{"formula": "Ir", "sg": "Fm-3m", "case": "cleavage through a sheet of Ta on Ir sites in the (111) plane, 3.91 Ta per nm² or 1 per 4 primitive cells of the plane, neutral cell, cut between atomic planes 2.22 Å apart", "xc": "r2SCAN+rVV10 on r2SCAN geometries", "remark": "not checked against measurements", "ideal work of separation to form two relaxed surfaces [J/m^2]": 6.10}
{"formula": "cubic TaN", "sg": "Fm3̄m, No. 225", "case": "decohesion between adjacent (111) planes, fracture surfaces ending in Ta and N layers respectively, originally 1.27 Å apart", "xc": "PBEsol on rescaled r2SCAN geometries", "remark": "not checked against measurements; in r2SCAN the structure is unstable, or nearly so, even before it's strained; may depend on the slab's thickness; the slab may have begun to change phase, so it may depend on the thickness; the clean faces are a reconstruction, which may need heat to form; the slab has begun to turn into another phase", "relaxed cleavage energy (sum over both faces, 1×1 cell) [J/m^2]": 4.00}
{"formula": "cubic BP", "sg": "F4̄3m, No. 216", "case": "decohesion between adjacent (110) planes, separated between two adjacent mixed B–P layers, originally 1.60 Å apart", "xc": "r2SCAN+rVV10 on r2SCAN geometries", "remark": "not checked against measurements", "relaxed cleavage energy (sum over both faces, 1×1 cell) [J/m^2]": 4.59, "ideal work of separation W_sep to create two unrelaxed surfaces [J/m^2]": 6.43, "rigid-block cohesive strength estimated at the separation of maximum traction in r2SCAN [GPa]": 46.4}
{"formula": "cubic Rh", "sg": "Fm3̄m, No. 225", "case": "brittle cleavage along a (111) sheet of Re solutes occupying Rh lattice sites, 1 Re per 4 primitive in-plane unit cells (planar density 4.0 × 10¹⁴ cm⁻²), electrically neutral cell, fracture plane between layers initially 2.19 Å apart", "xc": "PBEsol on rescaled r2SCAN geometries", "remark": "not checked against measurements; may be of another magnetic state", "ideal work of separation to form two relaxed surfaces [J/m^2]": 5.22}
{"formula": "hexagonal SiC", "sg": "P6₃mc, No. 186", "case": "decohesion between adjacent (101̄0) planes, 6H polytype, a cut that shares one atomic plane's atoms between the two sides, with Si and C outermost on both sides", "xc": "r2SCAN", "remark": "not checked against measurements; may depend on the slab's thickness", "relaxed cleavage energy (sum over both faces, 1×1 cell) [J/m^2]": 6.82}
{"formula": "Ge", "sg": "Fd-3m", "case": "cleavage on the (100) plane, cut between atomic planes 1.42 Å apart, reconstructed in a cell of 8.03 × 8.03 Å", "xc": "HSE06 on r2SCAN geometries", "remark": "not checked against measurements", "relaxed cleavage energy (sum over both faces, most stable structure found in r2SCAN) [J/m^2]": 2.05}
{"formula": "hexagonal MoC", "sg": "P6̄m2, No. 187", "case": "decohesion between adjacent (101̄0) planes, WC-type phase, step-like cut, periodic cell of 5.64 × 5.82 Å²", "xc": "r2SCAN+rVV10 on r2SCAN geometries", "remark": "not checked against measurements", "relaxed cleavage energy (sum over both faces, most stable structure found in r2SCAN) [J/m^2]": 6.85}
{"formula": "cubic Cu", "sg": "Fm3̄m, No. 225", "case": "(111) cleavage through a layer of interstitial H, 1 H per 9 primitive in-plane unit cells (planar density 2.01 × 10¹⁴ cm⁻²), electrically neutral cell, fracture plane between layers initially 2.06 Å apart", "xc": "r2SCAN", "remark": "not checked against measurements", "ideal work of separation to form two relaxed surfaces [J/m^2]": 2.90}
{"formula": "cubic ZnTe", "sg": "F4̄3m, No. 216", "case": "decohesion between adjacent (110) planes, separated between two adjacent mixed Zn–Te layers, originally 2.16 Å apart", "xc": "PBEsol on rescaled r2SCAN geometries", "remark": "not checked against measurements", "relaxed cleavage energy (sum over both faces, 1×1 cell) [J/m^2]": 0.677, "ideal work of separation W_sep to create two unrelaxed surfaces [J/m^2]": 1.292, "rigid-block cohesive strength estimated at the separation of maximum traction in r2SCAN [GPa]": 9.06}
{"formula": "cubic AlN", "sg": "F4̄3m, No. 216", "case": "decohesion between adjacent (111) planes, fracture surfaces ending in Al and N layers respectively, originally 1.89 Å apart", "xc": "PBEsol on rescaled r2SCAN geometries", "remark": "not checked against measurements; may depend on the slab's thickness", "relaxed cleavage energy (sum over both faces, 1×1 cell) [J/m^2]": 7.30, "ideal work of separation W_sep to create two unrelaxed surfaces [J/m^2]": 8.06}
{"formula": "cubic CoAl", "sg": "Pm3̄m, No. 221", "case": "decohesion between adjacent (111) planes, fracture surfaces ending in Al and Co layers respectively, originally 0.81 Å apart", "xc": "RPBE on rescaled r2SCAN geometries", "remark": "not checked against measurements", "relaxed cleavage energy (sum over both faces, 1×1 cell) [J/m^2]": 4.96}
{"formula": "rhombohedral LiTaO₃", "sg": "R3c, No. 161", "case": "decohesion between adjacent (101̄1) planes, LiNbO₃ prototype, non-planar (stepped) fracture path, in-plane cell vectors 5.47 and 9.09 Å at 86°", "xc": "r2SCAN", "remark": "not checked against measurements; may depend on the slab's thickness; the slab may have begun to change phase, so it may depend on the thickness", "relaxed cleavage energy (sum over both faces, most stable structure found in r2SCAN) [J/m^2]": 2.86}
{"formula": "cubic SrF₂", "sg": "Fm3̄m, No. 225", "case": "decohesion between adjacent (211) planes, cubic fluorite lattice, fracture between atomic layers initially separated by 1.18 Å, both terminating layers containing strontium and fluorine", "xc": "r2SCAN+rVV10 on r2SCAN geometries", "remark": "not checked against measurements; the clean faces are a reconstruction, which may need heat to form", "relaxed cleavage energy (sum over both faces, 1×1 cell) [J/m^2]": 1.57}